Calculated properties

| crystal | space group | method | B0 [GPa] |
|---|---|---|---|
| Ca3BiMn4O12 | #6 | DFT-r2SCAN | 190 |
| Sc5N4 | #166 | DFT-PBEsol | 153 |
| WIn15Sb8P8 | #5 | r2SCAN+rVV10 | 58 |
| Sc4Ni3Ir | Im-3m | DFT-r2SCAN | 132 |